With r2SCAN+SOC, we obtain for n-type carriers in CsDyS2 (cesium dysprosium sulfide) [#194] a S (300 K, doping 1e+18 cm⁻³) of -516 μV/K, a S (300 K, doping 1e+19 cm⁻³) of -319 μV/K, a S (300 K, doping 1e+20 cm⁻³) of -141 μV/K and a S (300 K, doping 1e+21 cm⁻³) of -33 μV/K.